Calculated properties

With r²SCAN, we obtain for N on O's site in amorphous In-Ga-Zn oxide (In:Ga:Zn = 3:1:1) (at an O site originally bonded to Zn at 1.92 Å, In at 2.06 Å, In at 2.08 Å) (remark: a learned potential made the glass; not checked against measurements, and a related check on crystals missed; one site in one model; includes a lasting rearrangement of the glass) a (+/-) transition level above the valence band of 0.79 eV. Calculations on Au on Si's site next to Sn on Si's site in diamond cubic Si (Fd-3m) (in its lowest form at each charge) with HSE (remark: the spin is unsure) yield an acceptor ionization energy (0/-) of 0.77 eV, a pressure derivative of the (0/-1) level position above the valence-band maximum of -2 meV/GPa and a linear pressure coefficient of E_CBM − ε(0/-1) of -15 meV/GPa. With HISS, we obtain for Pd at the Mg position (PdMg) in rock-salt MgO (spin magnetic moments of 1 and 2 μB in charge states +1 and 0, respectively) (remark: this method missed its lab check) a (+/0) donor level above the valence band of 2.61 eV and a donor ionization energy (+/0) of 5.20 eV. Calculations on Ga at the Pb position (GaPb) in galena (PbS) (#225) with HSE (remark: spin-orbit coupling matters here, and is left out; a charge may not be stable; this method missed its lab check) yield a (+/-) transition level above the valence band of 0.71 eV and a (+/-) transition level below the conduction band of 0.09 eV. With DD-RSH-CAM, we obtain for Na at the In position (NaIn) in AlInP2 (#115) a (-/2-) double acceptor level above the valence band of 0.96 eV and a (-/2-) double acceptor level below the conduction band of 1.41 eV. Calculations on a missing O atom (VO) in zircon (ZrSiO4) (spin magnetic moments of 0 and 1 μB in charge states +2 and +1, respectively) with HISS (remark: one charge is never the lowest (negative U); this method missed its lab check) yield a (2+/+) double donor level above the valence band of 4.41 eV and a (2+/+) double donor level below the conduction band of 3.01 eV. With G₀W₀@r²SCAN + r²SCAN relaxation energies, we obtain for P on Al's site in luzonite Ga3AlAs4 (P-43m) (an ordered alloy) (remark: a charge may not be stable; not converged with the cell's size; not checked against measurements) an acceptor ionization energy (0/-) of 1.85 eV. With HISS, we obtain for Ti at the B position (TiB) in cubic BAs (#216) (spin magnetic moments of 0 and 1 μB in charge states +1 and 0, respectively, metastable in charge state +1) (remark: this method missed its lab check) a (+/0) donor level above the valence band of 0.25 eV and a donor ionization energy (+/0) of 1.90 eV. With HSE, we obtain for zirconium adatom on a free-standing trigonal-prismatic (2H) MoTe2 monolayer (remark: the same atoms are lower as another defect; such values missed their lab check) a (2+/+) double donor level above the valence band of 0.21 eV, a (2+/+) double donor level below the conduction band of 1.36 eV, a Fermi-level position of the +2/+1 charge-state transition, with the vacuum level as zero of -5.01 eV, a (+/0) donor level above the valence band of 0.86 eV, a donor ionization energy (+/0) of 0.71 eV and a Fermi-level position of the +1/0 charge-state transition, with the vacuum level as zero of -4.35 eV. With DD-r²SCAN, we obtain for the Sn–Fe complex (SnGa–FeGa) in hexagonal GaN (spin magnetic moments of 5 and 4 μB in charge states +1 and 0, respectively, metastable in charge state 0) a (+/0) donor level above the valence band of 2.60 eV and a donor ionization energy (+/0) of 1.09 eV. Calculations on In at the Sb position (InSb) in BiSbTe3 (#10) (ordered phase of the alloy) with HSE (remark: an unsure finite-size correction; spin-orbit coupling matters here, and is left out; a charge may not be stable; a lower state may be missing; this method missed its lab check) yield a (0/2-) transition level above the valence band of 0.55 eV and a (0/2-) transition level below the conduction band of 0.09 eV. Calculations on tantalum interstitial in hydrogenated SiCN glass, 39 at.% hydrogen (ensemble mean over amorphous models, lowest-energy site in each) with r²SCAN+rVV10 on r²SCAN geometries (remark: not checked against measurements; the glass is a bond-switching model) yield a (2+/+) double donor level above the valence band of 0.11 eV and a (+/0) donor level above the valence band of 1.96 eV.